{"compound": "Rb2MgCdF6", "space_group": "Fm-3m", "method": "BLYP+D3(BJ)", "remark": "doubtful: it includes the strain energy of another functional's geometry", "formation enthalpy [eV/atom]": -3.16}
{"compound": "Cs2PaF7", "space_group": "C2/c", "system": "neutral H interstitial, 40-atom cell", "method": "HSE", "remark": "doubtful: differences from other cells or methods may come from unequal k-meshes, smearings or other settings", "largest atomic spin magnetic moment [μ_B]": 0.685}
{"compound": "BeZnSe2", "space_group": "P-4m2", "system": "I(Se), sublattice concentration 1/16", "method": "BLYP", "remark": "doubtful: it includes the strain energy of another functional's geometry", "substitutional energy [eV]": 2.96}
{"compound": "Mo3Te4", "space_group": "R-3", "system": "Hf(Mo), sublattice concentration 1/12", "method": "HSE", "remark": "doubtful: the cell isn't fully relaxed", "substitutional energy [eV]": -0.89}
{"compound": "Hf2V2C3", "space_group": "C2/m", "system": "(001) surface, 5.0 Å film", "method": "HISS", "E_vac − E_F [eV]": 3.82}
{"compound": "Ga5Al3N4P4", "space_group": "R3m", "method": "HSE", "calculated ε(lowest unoccupied) − ε(highest occupied) [eV]": 0.000}
{"compound": "TiVN", "space_group": "P4/nmm", "system": "(100) surface, 6.0 Å film", "method": "BEEF-vdW", "E_vac − E_F [eV]": 3.65}
{"compound": "BiGaSnTe", "space_group": "R3m", "system": "sheet, layer number N = 1", "method": "PET-OMAD-S (machine-learned potential)", "remark": "doubtful: it includes the strain energy of another functional's geometry", "formation enthalpy [eV/atom]": -0.05}
{"compound": "WMo3P6As2", "space_group": "Cm", "system": "Si(P) (site 2 of 6), sublattice concentration 1/18", "method": "GGA-PBEsol", "density of states N(E) averaged over approximately E_F ± 0.4 eV [states/eV per atom]": 0.222}
{"compound": "HBiSe2O6", "space_group": "Cc", "system": "sheet, layer number N = 1", "method": "SCAN", "remark": "doubtful", "electron affinity (EA) [eV]": 2.31}
{"compound": "Sr2IrCo", "space_group": "R3m", "method": "vdW-DF2", "calculated band gap [eV]": 0.00}
{"compound": "AgSbO2", "space_group": "P21/m", "method": "SevenNet-l3i5 (machine-learned potential)", "θ_D from elastic constants [K]": 166.6}
{"compound": "Pd3Ag5", "space_group": "Cmmm", "system": "Pd(Ag)^0 (site 3 of 3), 32 atoms per supercell", "method": "EV93", "density of states N(E) averaged over approximately E_F ± 0.4 eV [states/eV per atom]": 0.442}
{"compound": "α-Si3N4", "system": "Au(Si) (site 2 of 2), sublattice concentration 1/12", "method": "r²SCAN", "unit cell dimension a [angstrom]": 7.916, "c-axis lattice parameter [angstrom]": 5.534, "mean dopant–neighbour distance over the 4 closest atoms [angstrom]": 2.080, "per-atom volume change ΔV/V_0 [%]": 3.258}
{"compound": "Al5P2AsSb2 (100)", "space_group": "Imm2", "system": "t_film = 6.1 Å", "method": "PBEsol+D3", "E_vac − E_VBM [eV]": 5.00}
{"compound": "Sr2OPo (100)", "space_group": "P4/nmm", "system": "t_film = 9.6 Å", "method": "r²SCAN", "surface energy σ [J/m2]": 0.64}